[r2SCAN] zinc-blende GaAs [F-43m], Ga on As's site next to Te on As's site, charge -1, atom: Te with 4 Ga at 2.64 to 2.74 Å, part of the defect: Bader charge of Te (ground state) = -0.49 e